Calculated properties

| Crystal | Space group | Theory | Computed band gap [eV] |
|---|---|---|---|
| Li2Rb2TeSe | Imma | hybrid DFT (HSE06) | 3.07 |